Within r2SCAN+D4, C8O4Se2 (Pnnm, No. 58) is found to have a net magnetization of 0.00 μ_B/atom.

Within r2SCAN+U, K3NiO5Se (P-1, No. 2) is found to have a net magnetization of 0.00 μ_B/atom.

TiCl3 (C2) was studied in r2SCAN+U+rVV10, where its net magnetization equals 0.00 μ_B/atom.

Within HSE06, InTlRb2F6 (Fm-3m, No. 225) is found to have a net magnetization of 0.00 μ_B/atom.

PtThP (P-6m2, No. 187) was studied in r2SCAN, where its net magnetization equals 0.00 μ_B/atom.

Within r2SCAN+rVV10, MnLiNaSe2 (P3m1, No. 156) is found to have a net magnetization of 0.00 μ_B/atom.

Lu2CdTiO6 (R3) was studied in r2SCAN, where its net magnetization equals 0.00 μ_B/atom.

Within r2SCAN, WZrLi2O6 (R3, No. 146) is found to have a net magnetization of 0.00 μ_B/atom.

CsTl2BrF2 (P-3m1) was studied in r2SCAN+rVV10, where its net magnetization equals 0.00 μ_B/atom.

Within r2SCAN, BiPbF6 (Fm-3m, No. 225) is found to have a net magnetization of 0.00 μ_B/atom.

BaSn6 (Cmcm) was studied in r2SCAN, where its net magnetization equals 0.00 μ_B/atom.

Li3Ru5Si2 (I4/mmm) was studied in r2SCAN, where its net magnetization equals 0.26 μ_B/atom.

Within r2SCAN, HfCdCs2O4 (P2/m, No. 10) is found to have a net magnetization of 0.00 μ_B/atom.

Within r2SCAN, PbTh (I4_1/amd, No. 141) is found to have a net magnetization of 0.00 μ_B/atom.

Within r2SCAN, Gd2S3-type Sc2O3 (Pnma) is found to have a net magnetization of 0.00 μ_B/atom.

Within vdW-DF-cx, Bi2LuO4Br (P4/mmm, No. 123) is found to have a net magnetization of 0.00 μ_B/atom.